LiNbO3-type TiMnO3, neutral Mn on the Ti site, periodic cell with 40 atoms by GGA-PBEsol -> M_tot per cell 2.998 Bohr magnetons, largest on-site spin moment 4.140 Bohr magnetons
WMoS4 (R3m, rhombohedral), neutral Mo monovacancy, periodic cell with 24 atoms by PBE+D3(BJ) (remark: doubtful: the moment doesn't fit the electron count, so bands are partly filled on this k-mesh) -> M_tot per cell 1.841 Bohr magnetons, largest on-site spin moment 0.244 Bohr magnetons
4H-ZnS (P63mc), neutral Zn vacancy (site 2 of 2), under +1.6% of biaxial strain in the (0001) plane, 32-atom cell by GGA-PBEsol (remark: doubtful: the moment doesn't fit the electron count, so bands are partly filled on this k-mesh) -> M_tot per cell 0.557 Bohr magnetons, largest on-site spin moment 0.089 Bohr magnetons
TlSbO2 (P4mm), Zn substituting for Tl, under -2.25% of biaxial strain in the (001) plane (on the ordered crystal's own axes), 12.5% Zn by rev-vdW-DF2 -> M_tot per cell 0.999 Bohr magnetons, largest on-site spin moment 0.155 Bohr magnetons
Mn2SSe (R-3m, rhombohedral), Sb substitutional on Se, 1-in-7 replacement by r²SCAN (remark: doubtful) -> M_tot per cell 0.172 Bohr magnetons, largest on-site spin moment 4.245 Bohr magnetons
TiCo4Al (F-43m, cubic), In substitutional on Al, 1-in-4 replacement by GGA-PBEsol (remark: doubtful) -> M_tot per cell 6.837 Bohr magnetons
SrAu2O4 (I41/a, tetragonal), neutral Sr monovacancy, periodic cell with 28 atoms by GGA-PBEsol -> M_tot per cell 2 Bohr magnetons, largest on-site spin moment 0.133 Bohr magnetons
Cd5HgS3Te3 (P3m1, trigonal), As substitutional on Te (site 2 of 3), 1-in-9 replacement by rev-vdW-DF2 (remark: doubtful) -> M_tot per cell 0.302 Bohr magnetons, largest on-site spin moment 0.054 Bohr magnetons
Mo2S3Se (P3m1, trigonal), P substitutional on S (site 1 of 3), 16.7% P-doped by vdW-DF-C09 (remark: doubtful) -> M_tot per cell 0.160 Bohr magnetons, largest on-site spin moment 0.102 Bohr magnetons
cubic strontium titanium trioxide (Pm-3m, cubic), Ta substitutional on Ti, 1-in-7 replacement by MS2 (remark: doubtful) -> M_tot per cell 0.325 Bohr magnetons, largest on-site spin moment 0.050 Bohr magnetons
In2GaAlO6 (P-6m2), neutral In vacancy, 30-atom cell by optB88-vdW -> M_tot per cell 2.998 Bohr magnetons, largest on-site spin moment 0.294 Bohr magnetons
CuBi2LaSe5 (P3m1, trigonal), Cl substitutional on Se (site 5 of 5), 1-in-20 replacement by PBE+D3 (remark: doubtful) -> M_tot per cell 0.000 Bohr magnetons, largest on-site spin moment 0.000 Bohr magnetons
MgZnO2 (R-3m, rhombohedral), neutral Zn monovacancy, periodic cell with 28 atoms by DFT-LDA (remark: doubtful: the moment doesn't fit the electron count, so bands are partly filled on this k-mesh) -> M_tot per cell 1.503 Bohr magnetons, largest on-site spin moment 0.074 Bohr magnetons
β-trigermanium tetranitride (P63/m, hexagonal), neutral N monovacancy (site 1 of 2), periodic cell with 28 atoms by rSCAN (remark: doubtful) -> M_tot per cell 0.408 Bohr magnetons, largest on-site spin moment 0.057 Bohr magnetons
Ge3Si3N8 (P-6, hexagonal), In substitutional on Ge, 1-in-6 replacement by GGA-PBEsol (remark: doubtful: the moment doesn't fit the electron count, so bands are partly filled on this k-mesh) -> M_tot per cell 0.669 Bohr magnetons, largest on-site spin moment 0.194 Bohr magnetons
InAl2P3 (P3m1, trigonal), neutral Al on the P site (next to 1 Al and 3 In), periodic cell with 24 atoms by RPBE (remark: doubtful) -> M_tot per cell 0.112 Bohr magnetons, largest on-site spin moment 0.039 Bohr magnetons
Al3PAsSb (P3m1, trigonal), Se substitutional on P, 1-in-4 replacement by r²SCAN (remark: doubtful) -> M_tot per cell 0.332 Bohr magnetons, largest on-site spin moment 0.012 Bohr magnetons
KNaMg2As2 (P4mm), neutral K vacancy, 24-atom cell by HSEsol (remark: doubtful) -> M_tot per cell 1 Bohr magnetons
rhombohedral bismuth iron oxide, neutral O self-interstitial, periodic cell with 30 atoms by RPBE -> M_tot per cell 0.000 Bohr magnetons, largest on-site spin moment 3.729 Bohr magnetons
ScAl5N6 (Cm, monoclinic), Si substitutional on N (site 5 of 6), 1-in-18 replacement by GGA-PBEsol -> M_tot per cell 0.999 Bohr magnetons, largest on-site spin moment 0.197 Bohr magnetons
InSc3Al2N6 (P3m1, trigonal), Pb substitutional on Sc (site 2 of 3), 1-in-9 replacement by GGA-PBE -> M_tot per cell 1 Bohr magnetons, largest on-site spin moment 0.185 Bohr magnetons
MgZn4O5 (Imm2, orthorhombic), neutral Zn monovacancy (site 2 of 2), periodic cell with 30 atoms by GGA-PBEsol (remark: doubtful: the moment doesn't fit the electron count, so bands are partly filled on this k-mesh) -> M_tot per cell 1.778 Bohr magnetons, largest on-site spin moment 0.243 Bohr magnetons
Bi2VAsO8 (C2, monoclinic), Si substitutional on Bi (site 2 of 2), 1-in-4 replacement by PBE0 (remark: doubtful) -> M_tot per cell 0.000 Bohr magnetons, largest on-site spin moment 0.000 Bohr magnetons
Bi2GaAlO6 (R3, rhombohedral), Sn substitutional on Bi (site 1 of 2), 1-in-8 replacement by PW91+U -> M_tot per cell 1 Bohr magnetons, largest on-site spin moment 0.378 Bohr magnetons
Bi2InSbS2Te4, neutral Bi on the S site (next to 3 Bi, 2 In and 1 Sb) in a sheet, periodic cell with 20 atoms by GGA-PBEsol (remark: doubtful: the moment doesn't fit the electron count, so bands are partly filled on this k-mesh) -> M_tot per cell 0.776 Bohr magnetons, largest on-site spin moment 0.100 Bohr magnetons
Al2NP (R3m, rhombohedral), neutral N monovacancy, periodic cell with 28 atoms by r²SCAN (remark: doubtful: the moment doesn't fit the electron count, so bands are partly filled on this k-mesh) -> M_tot per cell 1.444 Bohr magnetons, largest on-site spin moment 0.076 Bohr magnetons
Pb2CuTeO6 (I4/m), F substituting for O (1-fold site), 1 in 30 by r2SCAN+rVV10 -> M_tot per cell 4 Bohr magnetons, largest on-site spin moment 0.654 Bohr magnetons
InGa3O6 (R3, rhombohedral), Cd substitutional on Ga (site 2 of 3), 1-in-12 replacement by GGA-PBE (remark: doubtful: a missing or small moment may come from starting with too little spin, or none) -> M_tot per cell 0.000 Bohr magnetons, largest on-site spin moment 0.000 Bohr magnetons
hafnium zirconate (P-4m2, tetragonal), neutral Zr monovacancy, periodic cell with 24 atoms by GGA-PBE -> M_tot per cell 4 Bohr magnetons, largest on-site spin moment 0.651 Bohr magnetons
ScGaGeSiO7 (P1, triclinic), B substitutional on Ge, 1-in-4 replacement by GGA-PBEsol -> M_tot per cell 1 Bohr magnetons, largest on-site spin moment 0.333 Bohr magnetons
sodium manganese(III) oxide (P-1, triclinic), Pt substitutional on Mn, 1-in-8 replacement by GGA-PBE -> M_tot per cell 3 Bohr magnetons, largest on-site spin moment 3.486 Bohr magnetons
Zn3S2Se (R3, rhombohedral), Bi substitutional on Zn (site 2 of 4), 1-in-12 replacement by GGA-PBEsol -> M_tot per cell 0.926 Bohr magnetons, largest on-site spin moment 0.282 Bohr magnetons